The reaction O-H* + CoCp2 → O-Co(C5H5)* + CpH (CoCp2 = bis(cyclopentadienyl)cobalt) on OH-terminated amorphous Al$_2$O$_3$ (7.2 OH nm⁻²) (1.11 nm² supercell, gas pressure 10 Pa) was studied in transition-state theory on optB88-vdW//r²SCAN+rVV10 (remark: r2SCAN+rVV10 missed its lab check on sticking probabilities; a spin crossing wasn't calculated; one patch of a glass that a learned potential made; the slab has a lower form), where its Arrhenius E$_a$ of the reaction from the adsorbed state at 250 °C equals 1.28 eV, its log k (base 10, k in s⁻¹) for the surface reaction from the adsorbed state at 250 °C equals 0.3, its base-10 logarithm of the reverse rate coefficient in s⁻¹ at 250 °C equals 10.3 and its log10 of the probability of reaction per gas-surface collision at 250 °C equals -10.9.
the saddle point for the gas-phase MoOCl$_4$ + BH$_3$ → MoH(BH$_2$O)Cl$_4$ addition (step 1 of the 2-step singlet mechanism) was studied in ωB97X-D3(BJ), where its interatomic distance R(B-H) for the bond cleaved during the reaction equals 1.21 Å, its boron-hydrogen bond order from Mayer analysis for the bond that the reaction breaks equals 0.89, its Mo-H internuclear distance for the bond formed in going from reactants to products equals 2.76 Å, its Mo-H Mayer bond order (bond formed by the reaction) equals 0.09, its B-O internuclear distance for the bond formed in going from reactants to products equals 1.88 Å and its B-O Mayer bond order (bond formed by the reaction) equals 0.32.
the polar Pca2₁ phase of Hf$_{0.5}$Zr$_{0.5}$O$_2$ with 6.25 cat.% Sc and compensating vacancies on 1.56% of O sites ((111) film, in-plane biaxial strain -2%, a single quasi-random Hf$_{15}$Zr$_{15}$Sc$_2$O$_{63}$ configuration, best (lowest) unconstrained path found for reversing P in 32 f.u.) was studied in HSE06 on r²SCAN+rVV10 geometries (remark: not checked against measurements), where its ferroelectric switching barrier equals 20.1 meV per formula unit.
monoclinic (P21/c) HfO2 with Gd on 12.5% of the cation sites, Ti on 6.25% of the cation sites and compensating vacancies on 3.12% of the O sites (stress-free, one quasi-random Hf26Gd4Ti2O62 cell) was studied in PBEsol (remark: not checked against measurements; the polar phase is strongly distorted), where its energy relative to the polar orthorhombic Pca2_1 phase equals -30.7 meV per formula unit.